{"compound": "bismuthinite (Bi2S3)", "space_group": "Pnma", "method": "r²SCAN+D3(BJ)", "calculated smallest direct gap [eV]": 1.684, "observed": "Bi2S3 (Pnma): smallest direct gap = 1.7 eV (electrodeposited film)"}
{"compound": "tetragonal Mg2KCsAs2", "space_group": "#99", "method": "ωB97X", "calculated band gap [eV]": 5.6}
{"compound": "AlN", "space_group": "Fm-3m", "method": "RPA@r²SCAN", "energy relative to the wurtzite structure [meV/atom]": 151.0}
{"compound": "triclinic ZnK3F6", "space_group": "#2", "system": "+1.5% biaxial strain parallel to (001)", "method": "PBEsol", "volume [Å³ per atom]": 16}
{"compound": "Li2Au2TiS4", "space_group": "I-42m", "method": "PBEsol", "electron effective mass [electron masses]": 0.54}
{"compound": "orthorhombic potassium metaniobate (KNbO3)", "space_group": "#38", "system": "biaxially strained by +1.6% in the (010) plane, cell otherwise fixed", "method": "r²SCAN+D3(BJ)-ATM", "calculated smallest direct gap [eV]": 3.345}
{"compound": "orthorhombic Al3P2As", "space_group": "#31", "method": "HISS", "calculated band gap [eV]": 2.3}
{"compound": "rhombohedral Y2CaGeO6", "space_group": "#148", "method": "MS1", "volume [Å³ per atom]": 13}